Simulation summary

Tl2HgBr2Cl2 in C2/m; r²SCAN+rVV10 shifted to the HSE06 gap; refractive index at 589 nm nearly normal to the ab plane 2.23; refractive index at 589 nm in a direction 5° from the a axis 2.34; index of refraction along b at a wavelength of 589 nm 2.37
Tb3Mn2C6 in P63/m; r2SCAN (remark: 4f levels left out); computed band-gap energy 0.00 eV
Ag2ZnGa in Imm2; r2SCAN; partial DOS of Ag 4d states at EF per eV and Ag atom 0.047; partial DOS of Zn 3d states at EF per eV and Zn atom 0.006; partial DOS of Ga 4s states at EF per eV and Ga atom 0.096; partial DOS of Ga 4p states at EF per eV and Ga atom 0.37
V2MgO4 in Cm; r²SCAN+U; m*_DOS (electrons) 17 mₑ; 300 K effective density of conduction-band states NC 1.8e+21 cm^-3; energy distance to the next-lowest conduction band with the same spin orientation 0.01 eV; mh* 6.5 mₑ; density of states effective mass of holes 6.0 mₑ; 300 K effective density of valence-band states NV 3.7e+20 cm^-3
NbLa3O4Se2F2 in Pnma; r2SCAN; K/G 2.02; longitudinal elastic wave velocity (vl) 5.25 km s⁻¹; transverse acoustic velocity 2.87 km s⁻¹; Debye-averaged speed of sound 3.20 km s⁻¹; Debye temperature θD 368 K; minimum lattice contribution to the thermal conductivity 0.92 W/mK
Ir8YLa3 in R3m; r2SCAN; atomic volume 18.8 Å³/atom
C9H18Cl2N6OS in P-1; r²SCAN+rVV10 shifted to the HSE06 gap; computed absorption edge offset above Eg 0.07 eV; direct absorption edge (α = 10 μm⁻¹) 3.45 eV; direct-transition absorption coefficient α(589 nm) 0.00 per μm; η_max of an ideal 0.5 μm thick solar cell (direct transitions only) 1.5 %
ZnPt2Y in Pnma; r2SCAN; resistivity–mean free path product along the worst axis 24.8 ×10⁻¹⁶ Ω m²
AuAg4F5 in Immm; HSE06; computed band-gap energy 0.84 eV
AgMn(PO4)2 in P-1; HSE06; size of the largest magnetic moment inside any manganese atomic sphere 2.59 Bohr magnetons; size of the largest magnetic moment inside any silver atomic sphere 0.38 Bohr magnetons; size of the largest magnetic moment inside any oxygen atomic sphere 0.12 Bohr magnetons
LaY2Zn4Si4 in Immm; r2SCAN; mean net atomic charge of La from Bader analysis 1.40 e; mean net atomic charge of Y from Bader analysis 1.66 e; mean net atomic charge of Zn from Bader analysis -0.27 e; mean net atomic charge of Si from Bader analysis -0.91 e
(C4H6O2N2)(C2H2O4)·2H2O in P-1; r²SCAN+rVV10; energy separation between the two highest valence bands 0.12 eV
Ti2ZrScSb2 in I4mm; r2SCAN; Vzz(Sc) -2.43 ×10²¹ V/m²; EFG asymmetry parameter η at the Sc site 0.09; magnitude of CQ(Sc) 12.9 MHz; position of the highest-frequency peak in the scandium NQR spectrum 2.77 MHz; Vzz(Zr) -6.50 ×10²¹ V/m²; EFG asymmetry parameter η at the Zr site 0.07
CaY2Si2 in P4/mbm; r2SCAN; K0 70 GPa
Zn4B2O7 in C2; r2SCAN; m*_DOS (electrons) 0.48 mₑ; 300 K effective density of conduction-band states NC 8.3e+18 cm^-3; energy separation to the next conduction band 1.72 eV; mh* 8.1 mₑ; density of states effective mass of holes 6.0 mₑ; 300 K effective density of valence-band states NV 3.7e+20 cm^-3
Sm2Ta2O7Cl2 in C2/m; r2SCAN; K0 143 GPa